DFT results

r²SCAN+rVV10 shifted to the HSE06 gap gives MnCdSe2 (space group P3m1) a RI at 589 nm (polarization ⊥ c) of 2.62 and a refractive index along the c axis at 589 nm of 2.66. r²SCAN+rVV10 shifted to the HSE06 gap gives K3CeTm3S8 (space group R-3m) a RI at 589 nm (polarization ⊥ c) of 2.36 and a refractive index along the c axis at 589 nm of 2.12. r²SCAN+rVV10 shifted to the HSE06 gap predicts that NaK2OCl (space group Amm2) has a refractive index along the a axis at 589 nm of 1.64, a n_b(589 nm) of 1.65 and a refractive index along the c axis at 589 nm of 1.65. r²SCAN shifted to the HSE06 gap predicts that Li7N2Cl (space group R-3m) has a RI at 589 nm (polarization ⊥ c) of 2.14 and a refractive index along the c axis at 589 nm of 2.16. r²SCAN+rVV10 shifted to the HSE06 gap predicts that CdLaRbS3 (space group Cmcm) has a refractive index along the a axis at 589 nm of 2.31, a n_b(589 nm) of 2.18 and a refractive index along the c axis at 589 nm of 2.30. r²SCAN+rVV10 shifted to the HSE06 gap predicts that AgSeS2O8 (space group C2/m) has a n(589 nm) at 45° from the a axis of 1.94, a real part of the refractive index at 589 nm with the electric field 5° off the b axis of 2.22 and a refractive index (589 nm, 34° from c) of 2.48. r²SCAN+rVV10 shifted to the HSE06 gap predicts that C16H15N3O2 (space group Cc) has a refractive index (589 nm, nearly ⊥ ab plane) of 1.59, a n_b(589 nm) of 1.93 and a n(589 nm) at 8° from the a axis of 2.20. r²SCAN+rVV10 shifted to the HSE06 gap gives Sr2Sb3 (space group P21/c) a n_b(589 nm) of 3.07, a refractive index (589 nm, 19° from c) of 3.77 and a n(589 nm) at 19° from the a axis of 3.78. r²SCAN+U+rVV10 shifted to the HSE06 gap gives Mn2CuPbCl8 (space group Cmmm) a refractive index along the a axis at 589 nm of 2.52, a n_b(589 nm) of 1.88 and a refractive index along the c axis at 589 nm of 2.43. r²SCAN+rVV10 shifted to the HSE06 gap gives ScYBa2S5 (space group Cmc21) a refractive index along the a axis at 589 nm of 2.45, a n_b(589 nm) of 2.50 and a refractive index along the c axis at 589 nm of 2.43. r²SCAN shifted to the HSE06 gap predicts that CdPbO3 (space group Pnma) has a refractive index along the a axis at 589 nm of 2.65, a n_b(589 nm) of 2.51 and a refractive index along the c axis at 589 nm of 2.64. r²SCAN+rVV10 shifted to the HSE06 gap gives HfPm2Rb2Te6 (space group C2/m) a refractive index along c* at a wavelength of 589 nm of 2.71, a refractive index along the a axis at 589 nm of 3.54 and a n_b(589 nm) of 3.64.